Compound, Symmetry, System, Theory, Remark, Result
double perovskite LiSr2ReO6, No. 87, -, r2SCAN, -, frequency of the highest phonon mode 836 cm⁻¹; centroid of the phonon DOS 331 cm⁻¹; Debye temperature from the mean lattice vibrational frequency 636 K; maximum phonon gap 98 cm⁻¹; zero-point energy correction 61.6 meV atom⁻¹; cv at 298 K 0.421 J/(g K)
rhombohedral Sr3BiRhO6, No. 167, -, r2SCAN, -, max. polar LO freq. 560 cm⁻¹
cubic Ti2Rh6B, No. 225, -, r2SCAN, -, average linear thermal expansion coefficient at 1000 K 9.4 ppm/K; average linear thermal expansion coefficient at 1300 K 9.5 ppm/K
ilmenite-type CuVO3, R-3, electrons, HSE06+SOC, -, Seebeck coefficient at room temperature and a carrier concentration of 1e+18 cm⁻³ -742 uV/K; Seebeck coefficient at room temperature and a carrier concentration of 1e+19 cm⁻³ -544 uV/K; Seebeck coefficient at room temperature and a carrier concentration of 1e+20 cm⁻³ -347 uV/K; Seebeck coefficient at room temperature and a carrier concentration of 1e+21 cm⁻³ -163 uV/K
Y2TeS2, Immm, -, r²SCAN+rVV10, -, computed smallest direct gap 2.41 eV; computed SOC-corrected band gap 2.04 eV
cubic YRhTe, No. 216, -, r2SCAN, -, F_vib(50 K) 25 meV atom⁻¹; F_vib(100 K) 20 meV atom⁻¹; F_vib(200 K) -2 meV atom⁻¹; F_vib(298 K) -35 meV atom⁻¹; F_vib(600 K) -181 meV atom⁻¹; F_vib(1000 K) -435 meV atom⁻¹
monoclinic SiTe, No. 5, -, r²SCAN+rVV10 and r²SCAN, -, Frohlich constant for electrons 0.254; polaronic binding energy of a conduction electron 5.2 meV; electron polaron mass 0.38 m_e; hole Fröhlich coupling constant 0.270; polaron binding energy Ep (holes) 6.0 meV; m_pol (holes) 0.39 m_e
NaNbS6, Cc, -, r2SCAN, signs depend on the cell's orientation, piezoelectric strain tensor component d11 -20.1 pC/N; piezoelectric strain tensor component d12 10.9 pC/N; piezoelectric strain tensor component d13 5.0 pC/N; piezoelectric strain tensor component d15 14.3 pC/N; piezoelectric strain tensor component d24 -4.1 pC/N; piezoelectric strain tensor component d26 -0.2 pC/N